Simulation summary

Q: What does rev-vdW-DF2 give for AlI3 adsorbed on Al/Ir-terminated IrAl(110) precovered with 15.6 Ir per nm² (1.02 nm² cell) (remark: a bond is so stretched that an adsorbate may be little more than its pieces; an adsorbed state may be short-lived; it may split as it lands)?
A: The d(Al_ads–Ir_surf), shortest is 2.38 angstrom, the d(I_ads–Ir_surf), shortest is 2.68 angstrom and the longest intra-adsorbate Al-I bond length is 2.67 angstrom.